Crystal & Space group & Theory & Result \\
\hline
BaCdBi2 & I4/mmm & r2SCAN+rVV10 & first-neighbor distance r(Cd–Bi) 3.02 Å; first-neighbor distance r(Bi–Bi) 3.32 Å; first-neighbor distance r(Ba–Bi) 3.59 Å \\
CsAsIF$_3$ & C2/m & r2SCAN & first-neighbor distance r(As–F) 1.77 Å; first-neighbor distance r(Cs–F) 3.12 Å; first-neighbor distance r(As–I) 3.31 Å \\
Nb6InSi & Pm-3 & r2SCAN & first-neighbor distance r(Nb–Nb) 2.50 Å; first-neighbor distance r(Nb–Si) 2.89 Å; first-neighbor distance r(Nb–In) 2.93 Å \\
La3RhPt8 & R-3m & r2SCAN & first-neighbor distance r(Pt–Pt) 2.71 Å; first-neighbor distance r(Rh–Pt) 2.72 Å; first-neighbor distance r(La–Pt) 3.11 Å \\
Pd$_4$Hf$_3$Ge$_2$Si$_2$ & Immm & r2SCAN & first-neighbor distance r(Pd–Ge) 2.46 Å; first-neighbor distance r(Pd–Si) 2.47 Å; first-neighbor distance r(Hf–Si) 2.82 Å; first-neighbor distance r(Hf–Ge) 2.88 Å \\
In$_5$Rh$_6$Zr & Cmmm & r2SCAN & first-neighbor distance r(Rh–In) 2.78 Å; first-neighbor distance r(Zr–Rh) 2.78 Å \\
BaCu2Te2Se6 & P-1 & r2SCAN+rVV10 & first-neighbor distance r(Cu–Se) 2.30 Å; first-neighbor distance r(Te–Se) 2.57 Å; first-neighbor distance r(Ba–Se) 3.22 Å \\
CrMgGd$_2$O$_6$ & P$\bar{1}$ & r2SCAN+U & first-neighbor distance r(Cr–O) 1.88 Å; first-neighbor distance r(Mg–O) 2.01 Å; first-neighbor distance r(Gd–O) 2.28 Å \\
Ti$_6$RhS$_{12}$ & C2/m & r2SCAN & first-neighbor distance r(Ti–S) 2.39 Å; first-neighbor distance r(Rh–S) 2.43 Å \\
YCu2GaGe & P4/nmm & r2SCAN & first-neighbor distance r(Cu–Ge) 2.34 Å; first-neighbor distance r(Cu–Ga) 2.45 Å; first-neighbor distance r(Y–Ge) 3.07 Å \\
Ir$_4$MnLa$_2$P$_3$ & P$\bar{4}$m2 & r2SCAN & first-neighbor distance r(Ir–P) 2.36 Å; first-neighbor distance r(Mn–Ir) 2.44 Å; first-neighbor distance r(La–P) 3.15 Å \\
C16H9NO6 & Pc & r2SCAN+rVV10 & first-neighbor distance r(H–O) 1.01 Å; first-neighbor distance r(C–H) 1.08 Å; first-neighbor distance r(C–O) 1.21 Å; first-neighbor distance r(O–N) 1.23 Å; first-neighbor distance r(C–C) 1.38 Å \\
Sn$_2$GeSe$_3$ & Immm & r2SCAN+rVV10 & first-neighbor distance r(Ge–Se) 2.83 Å; first-neighbor distance r(Sn–Se) 2.94 Å \\
In$_2$Na$_2$TeS$_6$ & C2/m & r2SCAN & first-neighbor distance r(In–S) 2.62 Å; first-neighbor distance r(Te–S) 2.67 Å; first-neighbor distance r(Na–S) 2.89 Å \\
In$_2$ZrMg & Cmmm & r2SCAN & first-neighbor distance r(Mg–In) 3.14 Å; first-neighbor distance r(Zr–In) 3.14 Å \\
Pb$_4$I$_3$Br$_5$ & P3m1 & r2SCAN+rVV10 & first-neighbor distance r(Pb–Br) 3.04 Å; first-neighbor distance r(Pb–I) 3.22 Å \\
Li4MnWO6 & C2 & r2SCAN+U & first-neighbor distance r(W–O) 1.92 Å; first-neighbor distance r(Li–O) 2.04 Å; first-neighbor distance r(Mn–O) 2.13 Å \\
IrMnAsO$_6$ & P$\bar{3}$1c & r2SCAN+U & first-neighbor distance r(As–O) 1.85 Å; first-neighbor distance r(Ir–O) 1.96 Å; first-neighbor distance r(Mn–O) 2.16 Å \\
PdAsTe & P2$_1$3 & r2SCAN & first-neighbor distance r(Pd–As) 2.57 Å; first-neighbor distance r(As–Te) 2.66 Å \\
SnZn$_4$Ag & F$\bar{4}$3m & r2SCAN & first-neighbor distance r(Zn–Zn) 2.60 Å; first-neighbor distance r(Ag–Zn) 3.07 Å; first-neighbor distance r(Zn–Sn) 3.07 Å \\
Fe2TiO4 & C2/c & r2SCAN+U & first-neighbor distance r(Ti–O) 1.95 Å; first-neighbor distance r(Fe–O) 2.00 Å \\
NiMg$_2$CaBa & P4/mmm & r2SCAN & first-neighbor distance r(Mg–Ni) 2.62 Å; first-neighbor distance r(Ca–Ni) 2.63 Å; first-neighbor distance r(Ba–Ca) 3.70 Å \\
Cu4AuSb & F-43m & r2SCAN & first-neighbor distance r(Cu–Cu) 2.47 Å; first-neighbor distance r(Cu–Au) 2.91 Å; first-neighbor distance r(Cu–Sb) 2.91 Å \\
AuBa$_8$N$_2$ & C2/m & r2SCAN+rVV10 & first-neighbor distance r(Ba–N) 2.46 Å; first-neighbor distance r(Ba–Au) 3.23 Å \\
BaC$_2$O$_4$ & P$\bar{1}$ & r2SCAN & first-neighbor distance r(C–O) 1.25 Å; first-neighbor distance r(Ba–O) 2.74 Å \\
Pb$_3$Li$_2$Se$_4$ & C2/m & r2SCAN+rVV10 & first-neighbor distance r(Li–Se) 2.57 Å; first-neighbor distance r(Pb–Se) 2.89 Å \\
Au$_4$Mg$_2$YSr & R$\bar{3}$m & r2SCAN & first-neighbor distance r(Mg–Au) 2.79 Å; first-neighbor distance r(Y–Au) 2.92 Å; first-neighbor distance r(Sr–Au) 3.30 Å \\
Ca$_2$P$_2$O$_7$·2H$_2$O & P$\bar{1}$ & r2SCAN & first-neighbor distance r(H–O) 0.98 Å; first-neighbor distance r(P–O) 1.50 Å; first-neighbor distance r(Ca–O) 2.28 Å \\
ZnZr$_4$Sc & P4/mmm & r2SCAN & first-neighbor distance r(Zr–Zn) 2.90 Å; first-neighbor distance r(Zr–Zr) 3.17 Å; first-neighbor distance r(Sc–Sc) 3.25 Å \\
SrZnPdF6 & P312 & r2SCAN & first-neighbor distance r(Zn–F) 2.04 Å; first-neighbor distance r(Pd–F) 2.18 Å; first-neighbor distance r(Sr–F) 2.44 Å \\
AlAu$_5$Mg$_4$ & P4/mmm & r2SCAN & first-neighbor distance r(Au–Al) 2.73 Å; first-neighbor distance r(Mg–Au) 2.83 Å \\
FeNiRh2Pt & P21/m & r2SCAN & first-neighbor distance r(Fe–Rh) 2.49 Å; first-neighbor distance r(Ni–Pt) 2.57 Å; first-neighbor distance r(Ni–Rh) 2.57 Å \\